Calculated properties

a free-standing (110) film of 8 cation layers cut from polar orthorhombic (Pca21) HfO2 (polar axis c, with 2 H2O taken up on each face per 36 Å² cell) was studied in r2SCAN+rVV10 (remark: not checked against measurements), where its (d_1,2 − d_bulk)/d_bulk for cation planes numbered from the surface (mean over both sides of the slab) equals 0.3 %, its (d_2,3 − d_bulk)/d_bulk for cation planes numbered from the surface (mean over both sides of the slab) equals -0.6 %, its (d_3,4 − d_bulk)/d_bulk for cation planes numbered from the surface (mean over both sides of the slab) equals 0.9 % and its (d_4,5 − d_bulk)/d_bulk for cation planes numbered from the surface (mean over both sides of the slab) equals -0.4 %.
Within r2SCAN+rVV10, a free-standing (001) film of 6 cation layers cut from polar orthorhombic (Pca21) Hf0.5Zr0.5O2 (polar axis c, Hf and Zr in alternate planes, with 1 × (O replaced by N on the positive face and O replaced by F on the negative face) per 26 Å² cell) (remark: not checked against measurements) is found to have a percent change in the distance between cation planes 1 and 2 with respect to the bulk (counting from the positively polarized surface) of -12.9 %, a percent change in the distance between cation planes 2 and 3 with respect to the bulk (counting from the positively polarized surface) of 1.5 %, a percent change in the distance between cation planes 3 and 4 with respect to the bulk (counting from the positively polarized surface) of -0.9 %, a percent change in the distance between cation planes 4 and 5 with respect to the bulk (counting from the positively polarized surface) of 0.5 % and a percent change in the distance between cation planes 5 and 6 with respect to the bulk (counting from the positively polarized surface) of -1.0 %.
a free-standing (100) film of 12 cation layers cut from tetragonal (P42/nmc) ZrO2 (indexed on a 3.6 × 3.6 × 5.2 Å cell, bare) was studied in r2SCAN+rVV10 (remark: this method missed its lab check), where its (d_1,2 − d_bulk)/d_bulk for cation planes numbered from the surface (mean over both sides of the slab) equals -33.4 %, its (d_2,3 − d_bulk)/d_bulk for cation planes numbered from the surface (mean over both sides of the slab) equals 33.8 %, its (d_3,4 − d_bulk)/d_bulk for cation planes numbered from the surface (mean over both sides of the slab) equals -19.6 %, its (d_4,5 − d_bulk)/d_bulk for cation planes numbered from the surface (mean over both sides of the slab) equals 17.2 %, its (d_5,6 − d_bulk)/d_bulk for cation planes numbered from the surface (mean over both sides of the slab) equals -11.9 % and its (d_6,7 − d_bulk)/d_bulk for cation planes numbered from the surface (mean over both sides of the slab) equals 11.9 %.
a freestanding (101)-oriented rutile SnO2 (P42/mnm) film 6 cation layers thick (1 × (O → 2 F) per face per cell, cell area 27 Å²) was studied in r2SCAN+rVV10 (remark: not checked against measurements), where its (d_1,2 − d_bulk)/d_bulk for cation planes numbered from the surface (mean over both sides of the slab) equals -0.9 %, its (d_2,3 − d_bulk)/d_bulk for cation planes numbered from the surface (mean over both sides of the slab) equals 0.3 % and its (d_3,4 − d_bulk)/d_bulk for cation planes numbered from the surface (mean over both sides of the slab) equals -0.1 %.
a β-Ga2O3(010) slab in vacuum (10 cation layers, bulk space group C2/m) (Miller indices referred to a 12.2 × 3.0 × 5.8 Å cell, 7 HF adsorbed per 69 Å² surface cell on each side) was studied in r2SCAN+rVV10 (remark: not checked against measurements), where its (d_1,2 − d_bulk)/d_bulk for cation planes numbered from the surface (mean over both sides of the slab) equals 8.7 %, its (d_2,3 − d_bulk)/d_bulk for cation planes numbered from the surface (mean over both sides of the slab) equals -4.4 %, its (d_3,4 − d_bulk)/d_bulk for cation planes numbered from the surface (mean over both sides of the slab) equals 2.9 %, its (d_4,5 − d_bulk)/d_bulk for cation planes numbered from the surface (mean over both sides of the slab) equals -2.2 % and its (d_5,6 − d_bulk)/d_bulk for cation planes numbered from the surface (mean over both sides of the slab) equals 1.7 %.
a freestanding (001)-oriented rutile TiO2 (P42/mnm) film 16 cation layers thick (clean surface) was studied in r2SCAN+rVV10 (remark: this method missed its lab check), where its (d_1,2 − d_bulk)/d_bulk for cation planes numbered from the surface (mean over both sides of the slab) equals -43.3 %, its (d_2,3 − d_bulk)/d_bulk for cation planes numbered from the surface (mean over both sides of the slab) equals 37.3 %, its (d_3,4 − d_bulk)/d_bulk for cation planes numbered from the surface (mean over both sides of the slab) equals -25.4 %, its (d_4,5 − d_bulk)/d_bulk for cation planes numbered from the surface (mean over both sides of the slab) equals 22.4 %, its (d_5,6 − d_bulk)/d_bulk for cation planes numbered from the surface (mean over both sides of the slab) equals -17.7 % and its (d_6,7 − d_bulk)/d_bulk for cation planes numbered from the surface (mean over both sides of the slab) equals 16.5 %.
a free-standing (100) film of 8 cation layers cut from rock salt (Fm-3m) MgO (2×2 cell, with 1 × (O replaced by 2 F) on each face per 35 Å² cell) was studied in r2SCAN+rVV10 (remark: not checked against measurements), where its (d_1,2 − d_bulk)/d_bulk for cation planes numbered from the surface (mean over both sides of the slab) equals 5.5 %, its (d_2,3 − d_bulk)/d_bulk for cation planes numbered from the surface (mean over both sides of the slab) equals -0.1 %, its (d_3,4 − d_bulk)/d_bulk for cation planes numbered from the surface (mean over both sides of the slab) equals 0.3 % and its (d_4,5 − d_bulk)/d_bulk for cation planes numbered from the surface (mean over both sides of the slab) equals 0.1 %.
free-standing wz-GaN(10-10) (bulk space group P6_3mc, thickness of 6 cation layers) (in-plane cell optimized, areas taken as A0 (as cut), no surface passivation) was studied in r2SCAN+rVV10 (remark: this method missed its lab check), where its (d_1,2 − d_bulk)/d_bulk for cation planes numbered from the surface (mean over both sides of the slab) equals -3.1 %, its (d_2,3 − d_bulk)/d_bulk for cation planes numbered from the surface (mean over both sides of the slab) equals -0.9 % and its (d_3,4 − d_bulk)/d_bulk for cation planes numbered from the surface (mean over both sides of the slab) equals -0.6 %.
a free-standing (100) film of 4 cation layers cut from rock salt (Fm-3m) ZnO (bare) was studied in r2SCAN+rVV10 (remark: this method missed its lab check), where its (d_1,2 − d_bulk)/d_bulk for cation planes numbered from the surface (mean over both sides of the slab) equals -1.9 % and its (d_2,3 − d_bulk)/d_bulk for cation planes numbered from the surface (mean over both sides of the slab) equals 0.8 %.